Simulation summary

formula	system	theory	remark	minimum temperature of the ALD window, scanned from 50 to 400 °C [°C]
thermal ALD of Rh on Rh(111) using CpRh(butadiene) followed by H2O	doses: 10 Pa for 2 s then 100 Pa for 10 s, with 5 s purges	a mean-field microkinetic model on rev-vdW-DF2 (worse than guessing on published processes)	this model missed its lab check; the precursor already loosens a ligand as it lands; the model has no sink for the precursor's carbon, so any that stays limits growth; rests on which adsorbates are assumed to crowd each other; the precursor may go on decomposing, so the real window may end far lower; the film may be impure	375
three-step thermal ALD of Ru on Ru(0001) with the pulse sequence Ru(acac)2(CO)2–O2–NH3	doses: 10 Pa for 2 s then 100 Pa for 10 s then 100 Pa for 10 s, with 5 s purges, acac: acetylacetonate	a mean-field microkinetic model on optB88-vdW//rev-vdW-DF2 (worse than guessing on published processes)	this model missed its lab check; the model has no sink for the precursor's carbon, so any that stays limits growth	150